Calculated properties

At the PBEsol level, rhombohedral Cd3Hg2SeTe4 (R3m) shows a calculated band gap of 0.00 eV.
According to optPBE-vdW, tetragonal Ag4CuIn (110) (P4/mmm) (4.2 Å film) has a calculated band gap of 0.00 eV.